First-principles data

Crystal & Case & Functional & Remark & ¹⁷O C_Q [MHz] \\
\hline
amorphous InGaZnO4 with a low mass density of 4.75 g cm⁻³ & O atom (bonded to 1 In, 1 Ga and 1 Zn; 3.39 Å from the defect) at interstitial H (charge -1; as a hydroxyl; nearest metals Ga at 2.4 Å, Zn at 2.7 Å, In at 2.7 Å, In at 2.9 Å and Ga at 2.9 Å) & HSE06 on r2SCAN geometries & such values missed their lab check; a learned potential made the glass; it may ionize in a larger cell; metals trap two of the electrons, and in HSE06 such forms are almost never as stable as charge +1 & 5.10 \\